First-principles data

Formula; Space group; Method; Number of 4d electrons per yttrium atom in filled states; Centre of gravity of the occupied Y 4d states with respect to the Fermi energy [eV]; Number of 4d electrons per rhodium atom in filled states; Centre of gravity of the occupied Rh 4d states with respect to the Fermi energy [eV]; Number of 3d electrons per zinc atom in filled states; Centre of gravity of the occupied Zn 3d states with respect to the Fermi energy [eV]
Y-Rh-Zn compound Y4Rh2Zn5; P2/m, no. 10; r2SCAN; 2.3; -2.12; 8.5; -2.58; 10; -7.31